According to r2SCAN, Os on the Ga site in beta-Ga₂O₃ (C2/m) (on Ga bonded to 6 O at 2.00 Å on average, magnetization 2 μB per cell at charge +1 and 1 μB per cell at charge 0) (remark: this method missed its lab check) has a (+1/0) CTL above the VBM of 2.65 eV and a (+1/0) CTL below the CBM of 0.37 eV.

At the HSE06 level, a Ga–Na defect pair (Ga_Si–Naᵢ) in alpha-quartz SiO₂ (charge +1, spin 1/2, about C1 symmetry, nucleus: Si with 4 O at 1.60 to 1.62 Å, 3.68 Å from the atom with the most spin) (remark: HSE06, which gave the structure, may spread the hole too far; the isotropic part lacks core polarization) shows a smallest-magnitude principal value of the ²⁹Si hyperfine tensor of 2.96 MHz, an intermediate-magnitude principal value of the ²⁹Si hyperfine tensor of 3.49 MHz and a silicon-29 hyperfine interaction along the principal axis of strongest coupling of 3.95 MHz.

At the r2SCAN-D4/SMD//B3LYP-D4 level, the aqueous Si(OH)₃-N(CH₃)SiH₃ + HF₂⁻ reaction (Si–N cleavage, SiCN cluster model) (explicit solvation by 3 further H2O, 1 mol dm⁻³ etchant, by an associative mechanism) (remark: this method missed its lab check; ωB97M-V's Si-N barriers are far below those from measured etch rates) shows a Δ‡G at 25 °C (greatest increase from the reactants or any preceding local minimum) of 44.4 kJ/mol and a base-10 logarithm of the per-bond Eyring rate in s⁻¹ at 25 °C and an etchant concentration of 1 mol L⁻¹ of 5.0.

According to r2SCAN, W on the Al site in InAl₃As₄ (P4̄3m) (ordered phase of the alloy) (remark: this charge state isn't settled) has a net atomic charge of W from Bader analysis, defect charge state -1 of 0.74 e.